DFT-PBEsol gives Rb2K3AgO2Te in Pmm2, orthorhombic (under biaxial strain of +2% in the (100) plane) a frequency of the lowest Γ-point optical mode (negative values denote imaginary frequencies) of 48.26 1/cm, a direction-averaged optical dielectric constant of 3.463 and an orientationally averaged refractive index in the long-wavelength limit of 1.861.

DFT-r2SCAN gives PdNiP in P-62m a formation energy of -0.5 eV/atom.

OFR2 predicts that NaScS2 in P-3m1, trigonal has an effective mass of electrons of 0.92 m_0.

DFT-PBEsol gives Pb4CdS3Se2 in I4mm a G_H of 25.71 GPa, an isotropic Young's modulus in the Voigt–Reuss–Hill (VRH) scheme of 66.93 GPa, an elastic stiffness constant C11 of 93.13 GPa, an elastic stiffness constant C12 of 55.50 GPa, an elastic stiffness constant C13 of 19.51 GPa and an elastic stiffness constant C33 of 131.4 GPa.

rVV10 predicts that 3R-WS2 in R3m (+2.4% shear strain between [11-20] and [1-100]) has a calculated bandgap energy of 1.0 eV. In the lab, unstrained WS2 (3R, R3m) shows an optical gap of 2.07 eV.

DFT-PBEsol gives SrCu2F6 in P-31m, trigonal a G_H of 11.21 GPa, an isotropic Young's modulus in the Voigt–Reuss–Hill (VRH) scheme of 31.96 GPa, an elastic stiffness constant C11 of 100.7 GPa, an elastic stiffness constant C12 of 79.61 GPa, an elastic stiffness constant C13 of 56.49 GPa and an elastic stiffness constant C33 of 77.88 GPa.

DFT-HSE06 gives CGe2Si5 in I-42m, tetragonal (shear strain of +0.75% between the [110] and [001] directions) a frequency of the lowest Γ-point optical mode (negative values denote imaginary frequencies) of 155.5 1/cm.

DFT-PBEsol predicts that W3VSi2C6 in P3m1 has a frequency of the lowest Γ-point optical mode (negative values denote imaginary frequencies) of 32.06 1/cm.

EAM (force field) gives ZrPd2Au in I4/mmm, tetragonal an average volume per atom of 18 Å^3/atom.

WC predicts that CoCuAl2 in P4/mmm, tetragonal (lattice fixed to that of TiCuAl2) has a magnetic moment per atom of 0.1 Bohr magnetons per atom.

DFT-PBEsol predicts that PbWF6 in P312 has a density of states within about 0.2 eV of the Fermi energy of 1.702 states/eV per atom, a G_H of 7.09 GPa, an isotropic Young's modulus in the Voigt–Reuss–Hill (VRH) scheme of 19.43 GPa, an elastic stiffness constant C11 of 26.23 GPa, an elastic stiffness constant C12 of 19.07 GPa and an elastic stiffness constant C13 of 27.98 GPa.

r2SCAN+rVV10 gives HfMoS3Te in P3m1, trigonal (under biaxial strain of +1.6% in the (0001) plane) a cell length a of 3.500 angstrom, a c of 12.59 angstrom, a theoretical density of 6.195 g/cm³, a mean distance to the closest neighbouring atom of 2.551 angstrom, a shortest S nearest-neighbour distance of 2.459 angstrom and a longest S bond length in the first coordination shell of 2.563 angstrom.

SevenNet-l3i5 (machine-learned potential) gives TlTaF6 in R-3m, rhombohedral an elastic stiffness constant C44 of 3.19 GPa, a Poisson's ratio from the Hill-averaged bulk and shear moduli of 0.360, a polycrystalline P-wave velocity of 2.013 km/s, a transverse acoustic velocity v_T in polycrystalline form of 0.941 km/s and a Debye temperature from elastic wave velocities of 118.4 K.

r2SCAN+rVV10 predicts that Sr2ScSbO6 in I4/m, tetragonal (under biaxial strain of +0.8% in the (110) plane) has an E_strain of 1.805 meV atom⁻¹ and an avg. in-plane stress (+ = tension) of 2.759 GPa.

AM05 gives Bi2PbSnO6 in R-3, rhombohedral a calculated E_g^dir of 1.770 eV.

PET-OMAD-S (machine-learned potential) gives WRu2Si in P4/mmm, tetragonal a G_H of 137.5 GPa, an isotropic Young's modulus in the Voigt–Reuss–Hill (VRH) scheme of 355.8 GPa, an elastic stiffness constant C11 of 503.1 GPa, an elastic stiffness constant C12 of 150.1 GPa, an elastic stiffness constant C13 of 214.3 GPa and an elastic stiffness constant C33 of 431.9 GPa.

Stillinger-Weber (force field) gives Cd4SSe2Te in R3m, rhombohedral (under biaxial strain of +2% in the (10-10) plane) a frequency of the lowest Γ-point optical mode (negative values denote imaginary frequencies) of 43.82 1/cm.

DFT (LDA) gives CdHg4S3Te2 in R3m, rhombohedral an average volume per atom of 28 Å^3/atom.

DFT-PBEsol predicts that zinc-blende MgSe (under biaxial strain of +2.4% in the (111) plane) has an E_strain of 7.436 meV atom⁻¹ and an avg. in-plane stress (+ = tension) of 1.891 GPa.

vdW-DF3-opt2 predicts that RbCaCO3F in P-6m2, hexagonal (remark: without LO-TO splitting) has a highest Γ-point phonon frequency of 1428 1/cm.

DFT-HSE06 gives Pb2Sn2SeSTe2 in Pm, monoclinic a theoretical density of 6.952 g/cm³, a mean distance to the closest neighbouring atom of 2.952 angstrom, a cell length a of 7.596 angstrom, a unit-cell parameter b of 4.389 angstrom, a c of 7.730 angstrom and a β angle of the conventional unit cell of 109.3 degrees.

DFT-r2SCAN predicts that Ti2TaMoNb2C6 in C2, monoclinic has an average distance from Ta to its 6 nearest neighbors of 2.203 angstrom and an average distance from Mo to its 6 nearest neighbors of 2.215 angstrom.

DFT-r2SCAN predicts that BaMgBiF in P4/nmm, tetragonal (under biaxial strain of -2% in the (001) plane) has a (001) out-of-plane strain of 2.372 %.

RPA@r2SCAN predicts that CaAg2Se2 in P-3m1, trigonal has a formation energy of -1.0 eV/atom.

DFT-PBEsol predicts that CsRbMg2Sb2 in P4mm, tetragonal has an effective mass of electrons of 0.28 m_0.

DFT-HSE06 gives Cu3Ga in Pm-3m, cubic an average volume per atom of 13 Å^3/atom.

DFT (LDA) gives TaTiWMo in F-43m a density of states within about 0.2 eV of the Fermi energy of 1.101 states/eV per atom and a Fermi-surface average of v_F of 5.414 10⁵ m/s.

r2SCAN+D3(BJ)-ATM predicts that KRbH2F4 in I422 (remark: without LO-TO splitting) has a highest Γ-point phonon frequency of 1377 1/cm.

DFT (LDA) gives LiHfIrSi in F-43m, cubic an effective mass of electrons of 0.47 m_0.

DFT-r2SCAN predicts that K2Na2SSe in P4mm, tetragonal has a static dielectric constant ε_0 of 8.

DFT-PBEsol gives Zr2TaRu6Al3 in Cmmm, orthorhombic (lattice fixed to that of Zr2TaRu6In3) a frequency of the lowest Γ-point optical mode (negative values denote imaginary frequencies) of 84.81 1/cm.

r2SCAN+rVV10 gives LaNiCuGa in R3m, rhombohedral a density of states within about 0.2 eV of the Fermi energy of 0.661 states/eV per atom and a Fermi-surface average of v_F of 4.146 10⁵ m/s.